Calculated properties

| crystal | symmetry | system | method | result | measured |
|---|---|---|---|---|---|
| AcSeS | Pnma | - | DFT (r2SCAN) | density 6.97 g/cm³; energy above competing phases -15 meV/atom; cohesive energy 5.13 eV/atom | - |
| Tb2MgNi6Al7Si2 | Cmmm | - | DFT (PBEsol) | volume 15 Å³/atom | - |
| Ba6Fe4Ga2Si3O21 | P2 | - | r2SCAN+U | largest atomic moment 3.69 μB; magnetisation 0.00 T; lead of parallel spins over the best other order -113 meV per magnetic atom | - |
| Sr3SnI2 | C2/c | - | derived from AMSET without the carriers' screening of phonons (r2SCAN's bands fitted to HSE06's, with spin-orbit coupling), and from the phonons' Boltzmann equation (r2SCAN+rVV10) | peak figure of merit with electrons at 900 K for the lattice scaled from 300 K 1.78 | - |
| Ta2NbVIr4Ge4 | I-42m | - | DFT (r2SCAN) | volume 17 Å³/atom | - |
| half-Heusler ZrPtSn | - | - | hybrid DFT (HSE06) | theoretical band gap 1.3 eV | - |
| CoRu | Pmma | - | DFT (r2SCAN) | bulk modulus 249 GPa | - |
| CaPbCu2SnTe4 | F222 | - | hybrid DFT (HSE06) | theoretical least direct gap 0.43 eV | - |
| BaTa2Se4 | Pbcm | - | hybrid DFT (HSE06) | theoretical least direct gap 1.01 eV; density 7.80 g/cm³ | - |
| 2H-barium nickelate | - | - | hybrid DFT (HSE06) | magnetic moment 0.0 μB/atom | - |
| rock-salt barium selenide | Fm-3m | - | r2SCAN+rVV10 | bulk modulus 41 GPa | bulk modulus = 39.6 GPa (298 K, isothermal) |
| Na2SnCl4 | Fmm2 | - | r2SCAN+rVV10 | density 2.80 g/cm³; cohesive energy 3.28 eV/atom | - |
| SrAg4Au | P-6m2 | (21-31) slab | DFT (PBEsol) | surface energy 0.9 J/m2 | - |
| LuScAl6 | Fm-3m | spin-orbit: if heavy | Ziman's formula (on r2SCAN's electron-phonon coupling, with PBEsol's spin-orbit correction) | rise of the phonon-limited resistivity with temperature at 300 K in r2SCAN, with any correction for spin-orbit coupling 0.400 % per K | - |
| Rh3Ga7 | Im-3m | (110) slab | DFT (r2SCAN) | work function 4.2 eV | - |
| GeSi2O6 | C2/c | - | DFT (r2SCAN) | shear modulus 32 GPa; Young's modulus 69 GPa | - |